Within LDA on r2SCAN+rVV10 geometries, a free-standing (110) film of 6 cation layers cut from tetragonal (P42/nmc) HfO2 (indexed on a 3.6 × 3.6 × 5.2 Å cell, with 1 H2O taken up on each face per 26 Å² cell) (remark: not checked against measurements; it may have no barrier to the lower form; only metastable) is found to have a relative energy (references: bulk monoclinic P21/c and free H₂O, 0 K) of 306.6 meV per cation.